Computed values

DD-PBE0 on HSE06 geometries run on wurtzite GaN [P63mc], Be on Ga's site next to interstitial F, charge -1, spin 1/2, about Cs symmetry, nucleus: Ga with 4 N at 1.92 to 1.96 Å, 1.92 Å from the atom with the most spin, mean of 2 alike finished: CQ(⁶⁹Ga) = 20.1 MHz, net spin within the atom's Voronoi cell = -0.004 electrons
PBEsol on HSE06 geometries run on monoclinic Ga2O3, F_O–Ti_Ga center, charge +1, spin 1/2, on the O site with 3 Ga at a mean 1.91 Å and the Ga site with 6 O at a mean 2.00 Å, about C1 symmetry, nucleus: Ga with 5 O at 1.91 to 2.00 Å, 3.25 Å from the atom with the most spin finished: CQ(⁶⁹Ga) = 27.8 MHz, net spin within the atom's Voronoi cell = 0.008 electrons